Compound  Space group  Method  Elastic stiffness c33 [GPa]  Elastic stiffness c44 [GPa]  Poisson's ratio ν_H in the Hill approximation  v_L (polycrystal) [km/s]  Polycrystalline transverse sound velocity [km/s]  Debye characteristic temperature from elastic data [K]
KBiSTe  R3m  PBEsol  49.26  20.23  0.263  3.264  1.851  195.0